Crystal; System; Functional; Distance from Nb to P (the 4 nearest P) [Å]; Stretching force constant between Nb and P (the 4 nearest P) [eV/Å²]
InP (indium phosphide); niobium substitutional on indium, neutral defect with 2 unpaired electrons; r²SCAN; 2.48; 7.3